[r2SCAN] Ar segregated at the Σ5 (310)[001] symmetric tilt grain boundary in bcc Mo, most stable interstitial segregation site, A = 0.78 nm² per solute atom (remark: this method missed its lab check): solute binding energy relative to a substitutional site in bulk Mo, negative if bound = -0.59 eV